First-principles data

[DFT (r2SCAN)] Ba₆SbP₃ (space group I4̄2d): net magnetic moment μ = 0.0 μB per atom
[r²SCAN+rVV10 with HSE06 band edges] LaSb₅O₁₂ (101̄4)/AlGaAs₂ (100) [zincblende (110)] stack: VBO (film − the substrate) = -2.98 eV, CBO (film − the substrate) = -0.0263 eV
[r²SCAN+rVV10 with HSE06 band edges] Sr₂NBr (101̄4)/ZnSe (110) stack: VBO (film − the substrate) = -0.697 eV, CBO (film − the substrate) = -0.160 eV
[r²SCAN+rVV10] Mo (110)/ZrSiO₄ (110) stack (remark: this method failed a lab check: work of separation): work of separation = 1.72 J/m^2
[r²SCAN+rVV10 with HSE06 band edges] Nb₃Au (110)/AlSb (110) contact (remark: this method failed a lab check: a barrier's change between two metals on one substrate): φBn = 1.25 eV, φBp = 0.306 eV
[r²SCAN+rVV10] ZrS (001)/Ca₂Si (100) stack (remark: this method failed a lab check: work of separation): work of separation = 0.659 J/m^2
[r²SCAN+rVV10 with HSE06 band edges] HfN (100)/1L ZrS₃ (remark: the sheet didn't stay whole; this method failed a lab check: a barrier's change between two contacts, against spectra): φBn = 0.0743 eV, φBp = 1.95 eV
[r²SCAN+rVV10] C2/m As2Te3(001) on P63/m Si3N4(10-10): work of separation = 1.29 J/m^2, shortest interatomic distance across the interface = 1.90 Å, dipole potential step across the interface = -0.749 eV
[a dielectric-dependent hybrid+SOC] junction between SrHfO₃ and SrZrO₃ on a (001) BaSn₀.₅Ti₀.₅O₃ substrate: VBO (first layer − the second layer) = 0.0260 eV, theoretical Eg(first layer) = 6.41 eV, theoretical Eg(second layer) = 5.91 eV
[r²SCAN+rVV10] HfTe₃ (001)/LaCuOS (102) stack: shortest interatomic distance across the interface = 3.45 Å, dipole potential step across the interface = 1.03 eV
[r²SCAN+rVV10 with HSE06 band edges] Mg (0001)/SrSi₆N₈ (010) contact (remark: this method failed a lab check: a barrier's change between two metals on one substrate): φBn = 2.06 eV, φBp = 2.38 eV
[r²SCAN+rVV10 with HSE06 band edges] interface between Pt (001) and rock salt-type LiCl (110): φBn = 4.42 eV
[r²SCAN with HSE06 band edges] Sb on top of amorphous HfSiO₄ (remark: a learned potential made the glass; doubtful): φBp = 4.18 eV
[r²SCAN+rVV10] SrNb₄O₆ (001)/cubic C (110) stack, coincidence cell 3: shortest interatomic distance across the interface = 2.14 Å
[DFT (r2SCAN)] indium monosulfide (InS) (space group Pnnm): net magnetic moment μ = 0.0 μB per atom
[DFT (r2SCAN)] Bi solute in Cu at 700 K: free energy of solute segregation to grain boundaries = -1.03 eV, strongest segregation energy = -1.52 eV, volume increase per atom of solute in solid solution = 16.3 Å3
[r²SCAN+rVV10] NaHF₂ (011̄2)/Si (100) stack, coincidence cell 2: work of separation = 0.318 J/m^2, shortest interatomic distance across the interface = 1.75 Å, dipole potential step across the interface = -1.81 eV
[r²SCAN+rVV10] Co₂AlSi₂ (112̄0)/hexagonal MoS₂ (0001) stack (remark: this method failed a lab check: work of separation): work of separation = 0.822 J/m^2
[r²SCAN+rVV10] Pbam Ti9Se2(010) on Fm-3m SrSe(100) (remark: this method failed a lab check: work of separation): work of separation = 0.812 J/m^2
[r²SCAN+rVV10 with HSE06 band edges] MoSe₂ (0001)/hexagonal CdSe (0001)B stack, coincidence cell 2: VBO (film − the substrate) = -0.0603 eV, CBO (film − the substrate) = -0.116 eV
[r²SCAN+rVV10 with HSE06 band edges] Fm-3m CaF2(111) on Pnma Ca3SiO(110), fit 3: VBO (film − the substrate) = -7.81 eV, CBO (film − the substrate) = 1.13 eV
[r²SCAN+rVV10] interface between Ag (001) and HfO₂ (111) (baddeleyite type) (remark: this method failed a lab check: a work of adhesion's change between two substrates): work of separation = 0.720 J/m^2, work of adhesion (capped at twice the metal surface energy) = 0.720 J/m^2, contact angle = 116 deg
[r²SCAN+rVV10] Ga (001)/Ti₂N (110) stack: work of separation = 3.89 J/m^2, shortest interatomic distance across the interface = 2.60 Å, contact potential difference = 0.829 eV
[r²SCAN+rVV10] Ag (100)/Fe₃Al (100) stack: work of separation = 3.25 J/m^2, shortest interatomic distance across the interface = 2.74 Å, contact potential difference = 0.254 eV